## ZnCu2 (I4/mmm, No. 139), -1% biaxial strain in the (001) plane
PBE results
strain normal to the (001) plane: 1.788 %

## Pt2Cu3Al5 (P4/mmm), +1.5% biaxial strain in the (001) plane
PBE results
strain normal to the (001) plane: -1.934 %

## Cu2GaAlTe4 (I-4), +1% biaxial strain in the (001) plane
PBEsol results
strain normal to the (001) plane: -1.167 %

## Fe2Ni (I4/mmm), -0.8% biaxial strain in the (001) plane
PBE results
strain normal to the (001) plane: 0.709 %

## Fe2CoNi (P4/mmm), +1% biaxial strain in the (001) plane
PBEsol results
strain normal to the (001) plane: -1.390 %

## KLaTiO4 (P4/nmm), -1% biaxial strain in the (001) plane
PBEsol results
strain normal to the (001) plane: 1.206 %

## GeSi7 (I-42m, No. 121), -0.5% biaxial strain in the (001) plane
PBE results
strain normal to the (001) plane: 0.369 %

## WTi2 (I4/mmm, No. 139), +1.5% biaxial strain in the (001) plane
PBEsol results
strain normal to the (001) plane: -1.958 %